crystal	symmetry	functional	result
NaTa3N4	P-3m1	r²SCAN	energy of formation -1.06 eV per atom
zinc-blende GeSi	F-43m	r²SCAN+rVV10	density 3.95 g/cm³; cohesive energy 4.43 eV/atom
indium gallium sulfide (InGaS₃)	No. 36	r²SCAN+rVV10	net moment 0.00 μB per atom
Mg₅TeSe₃S (112̄0)	No. 160	r²SCAN+rVV10	surface energy 0.82 J/m²